Computed values

According to r²SCAN+rVV10, an unsupported (100) nanosheet comprising 6 cationic layers of orthorhombic Pca21-Hf0.5Zr0.5O2 (polar axis c, Hf and Zr in alternate planes, with 2 NH3 taken up on each face per 26 Å² cell) (remark: the same calculation in HSE06 missed its lab check; sensitive to the arrangement of H; the k-mesh can miss a band edge) has an ionisation energy (from the bulk band edge, polarization's positive face) of 4.14 eV and an ionisation energy (from the bulk band edge, polarization's negative face) of 4.86 eV.
At the r²SCAN+rVV10 level, a free-standing (011) film of 8 cation layers cut from monoclinic (P21/c) HfO2 (with 5 H2O taken up on each face per 37 Å² cell) (remark: the same calculation in HSE06 missed its lab check; some molecules are loosely bound and turn easily; sensitive to the arrangement of H; the k-mesh can miss a band edge) shows an ionisation energy (from the bulk band edge, mean of both faces) of 5.46 eV.
According to r²SCAN+rVV10, a free-standing (110) film of 10 cation layers cut from rock salt (Fm-3m) MgO (2×2 cell, with 2 × (O replaced by NH) on each face per 50 Å² cell) (remark: the same calculation in HSE06 missed its lab check; sensitive to the arrangement of H; the k-mesh can miss a band edge) has an ionisation energy (from the bulk band edge, face with the higher vacuum level) of 6.09 eV and an ionisation energy (from the bulk band edge, face with the lower vacuum level) of 5.87 eV.
According to r²SCAN+rVV10, a freestanding (100)-oriented tetragonal ZrO2 (P42/nmc) thin film with a thickness of 8 cation layers (indexed on a 3.6 × 3.6 × 5.2 Å cell, with 3 × (O added as a peroxide) on each face per 37 Å² cell) (remark: not checked against measurements; it may have no barrier to the lower form; only metastable; the k-mesh can miss a band edge) has an ionisation energy (mean of both faces) of 6.36 eV, an electron affinity (mean of both faces) of 2.80 eV and a calculated band gap (counting any surface states) of 3.55 eV.
According to r²SCAN+rVV10, a freestanding rutile-type SnO2 (P42/mnm) nanosheet with (001) faces and a thickness of 10 cation layers (bare) (remark: not checked against measurements; the k-mesh can miss a band edge) has an ionisation energy (mean of both faces) of 6.67 eV, an electron affinity (mean of both faces) of 5.48 eV and a calculated band gap (counting any surface states) of 1.19 eV.
At the HSE06 on r²SCAN+rVV10 geometries level, a free-standing (112)-oriented anatase TiO2 film (I41/amd, 6 cation layers thick) (at +2% biaxial strain, bare) (remark: this method missed its lab check; the k-mesh can miss a band edge) shows an ionisation energy (from the bulk band edge, mean of both faces) of 8.91 eV.
At the r²SCAN+rVV10 level, an M-phase (P21/c) HfO2 (-111) film with 6 layers of metal ions and vacuum on both sides (bare, doped with 1 Ta for Hf and 1 N for O per 44 Å² cell, dopants in the outermost cation layer) (remark: not checked against measurements; the k-mesh can miss a band edge) shows an ionisation energy (face near the dopants) of 6.57 eV, an ionisation energy (far face) of 6.85 eV, an electron affinity (face near the dopants) of 2.61 eV, an electron affinity (far face) of 2.89 eV and a calculated band gap (counting any surface states) of 3.95 eV.
At the r²SCAN+rVV10 level, a freestanding (101)-oriented tetragonal Hf0.5Zr0.5O2 (P42/nmc) thin film with a thickness of 6 cation layers (indexed on a 3.6 × 3.6 × 5.2 Å cell, Hf and Zr in alternate planes, bare, doped with 2 Y for Hf and 1 O vacancy per 45 Å² cell, dopants in the second cation layer) (remark: not checked against measurements; the k-mesh can miss a band edge) shows an ionisation energy (face near the dopants) of 6.02 eV, an ionisation energy (far face) of 7.15 eV, an electron affinity (face near the dopants) of 1.99 eV, an electron affinity (far face) of 3.12 eV and a calculated band gap (counting any surface states) of 4.03 eV.